Calculated properties

| Formula | Space group | Functional | Result |
|---|---|---|---|
| K3UNb2O9 | P-3m1 | r2SCAN+U | NN Nb–O separation 1.99 Å; NN U–O separation 2.15 Å; NN K–O separation 2.88 Å |
| Fr2TlF5 | #123 | r²SCAN | NN Tl–F separation 2.14 Å; NN Fr–F separation 3.28 Å |
| Rb3NpGe2O8 | #12 | r2SCAN+U | NN Ge–O separation 1.70 Å; NN Np–O separation 2.09 Å; NN Rb–O separation 2.73 Å |
| BiFe2Si2O9 | P1 | r2SCAN+U+rVV10 | NN Si–O separation 1.60 Å; NN Fe–O separation 1.73 Å; NN Bi–O separation 2.11 Å |
| BaCaGa2Si2 | #194 | r²SCAN | NN Ga–Si separation 2.44 Å; NN Ca–Ga separation 3.11 Å; NN Ba–Si separation 3.43 Å |
| ordered Sr0.75Ca0.25Sn3 | #123 | r²SCAN | NN Ca–Sn separation 3.35 Å; shortest Sn–Sn bond length 3.35 Å; NN Sr–Sn separation 3.41 Å |
| Y3RhPt2Zn2In | #38 | r²SCAN | NN Rh–Zn separation 2.63 Å; NN Rh–In separation 2.70 Å; NN Y–Rh separation 2.76 Å; NN Pt–Zn separation 2.79 Å; NN Y–Pt separation 2.91 Å |
| Ti11Fe4Zn9 | #65 | r²SCAN | NN Ti–Fe separation 2.38 Å; NN Fe–Zn separation 2.62 Å; shortest Zn–Zn bond length 2.62 Å; NN Ti–Zn separation 2.69 Å |
| La8Co2Ag3 | #12 | r²SCAN | NN La–Co separation 2.49 Å; shortest Ag–Ag bond length 2.66 Å; NN La–Ag separation 3.10 Å |
| Ir2AuBe3 | #123 | r²SCAN | NN Ir–Be separation 2.32 Å; NN Au–Be separation 2.64 Å |
| TiCu8Zn2 | #12 | r²SCAN | NN Cu–Zn separation 2.54 Å; shortest Cu–Cu bond length 2.55 Å; NN Ti–Cu separation 2.58 Å |
| Hf4CuC2 | #63 | r²SCAN | NN Hf–C separation 2.26 Å; NN Hf–Cu separation 2.60 Å |